## Hf5Ni2Ir in I4/mcm
DFT (r2SCAN) results
spectral width of the indefinite-permittivity range: 0.00 eV
interband ε2 averaged over 800–2500 nm: 48

## Ni6SnSb in P4/mmm
DFT (r2SCAN) results
spectral width of the indefinite-permittivity range: 0.00 eV
interband ε2 averaged over 800–2500 nm: 48

## Ta4Nb5Ru in P4/mmm
DFT (r2SCAN) results
spectral width of the indefinite-permittivity range: 0.00 eV
interband ε2 averaged over 800–2500 nm: 37

## Fe5Co3 in P4/mmm
DFT (r2SCAN) results
spectral width of the indefinite-permittivity range: 0.00 eV
interband ε2 averaged over 800–2500 nm: 19

## La8Au2Al in Imm2
DFT (r2SCAN) results
spectral width of the indefinite-permittivity range: 0.00 eV
interband ε2 averaged over 800–2500 nm: 49

## SrAg3In in Imma
DFT (r2SCAN) results
spectral width of the indefinite-permittivity range: 0.00 eV
interband ε2 averaged over 800–2500 nm: 41

## LaAg5Ga2 in Immm
DFT (r2SCAN) results
spectral width of the indefinite-permittivity range: 0.00 eV
interband ε2 averaged over 800–2500 nm: 42

## Ta2V3Si in P63/mmc
DFT (r2SCAN) results
spectral width of the indefinite-permittivity range: 0.00 eV
interband ε2 averaged over 800–2500 nm: 45

## La3Al2 in Immm
DFT (r2SCAN) results
spectral width of the indefinite-permittivity range: 0.00 eV
interband ε2 averaged over 800–2500 nm: 38

## Pd7Ge2Te in I4/mmm
DFT (r2SCAN) results
spectral width of the indefinite-permittivity range: 0.00 eV
interband ε2 averaged over 800–2500 nm: 28

## Y2Ni2In3 in C2/m
DFT (r2SCAN) results
spectral width of the indefinite-permittivity range: 0.00 eV
interband ε2 averaged over 800–2500 nm: 35

## CaPd2Sn in R-3m
DFT (r2SCAN) results
spectral width of the indefinite-permittivity range: 0.17 eV
interband ε2 averaged over 800–2500 nm: 6.0

## Sr3MgZn8 in R3m
DFT (r2SCAN) results
spectral width of the indefinite-permittivity range: 0.00 eV
interband ε2 averaged over 800–2500 nm: 56

## LaMg6Ag4 in P-6m2
DFT (r2SCAN) results
spectral width of the indefinite-permittivity range: 0.00 eV
interband ε2 averaged over 800–2500 nm: 42

## Sc6Ag5Zn in Cmmm
DFT (r2SCAN) results
spectral width of the indefinite-permittivity range: 0.00 eV
interband ε2 averaged over 800–2500 nm: 18

## Y2ScZrO in P4/mmm
DFT (r2SCAN) results
spectral width of the indefinite-permittivity range: 0.00 eV
interband ε2 averaged over 800–2500 nm: 37

## CaNiPdGa2 in I-4m2
DFT (r2SCAN) results
spectral width of the indefinite-permittivity range: 0.00 eV
interband ε2 averaged over 800–2500 nm: 39

## Ba2AuBi5 in I4mm
r²SCAN+rVV10 results
spectral width of the indefinite-permittivity range: 0.00 eV
interband ε2 averaged over 800–2500 nm: 44

## YPt2In2 in P4/nmm
DFT (r2SCAN) results
spectral width of the indefinite-permittivity range: 0.00 eV
interband ε2 averaged over 800–2500 nm: 40

## La3Sb2Te in Immm
r²SCAN+rVV10 results
spectral width of the indefinite-permittivity range: 0.00 eV
interband ε2 averaged over 800–2500 nm: 0.44

## YPdAl3 in Pnma
DFT (r2SCAN) results
spectral width of the indefinite-permittivity range: 0.00 eV
interband ε2 averaged over 800–2500 nm: 34

## Mg2AgZn2 in C2/c
DFT (r2SCAN) results
spectral width of the indefinite-permittivity range: 0.00 eV
interband ε2 averaged over 800–2500 nm: 51

## Zr6MoIn in R-3
DFT (r2SCAN) results
spectral width of the indefinite-permittivity range: 0.00 eV
interband ε2 averaged over 800–2500 nm: 53

## Ag3AlSn in P21/m
DFT (r2SCAN) results
spectral width of the indefinite-permittivity range: 0.00 eV
interband ε2 averaged over 800–2500 nm: 54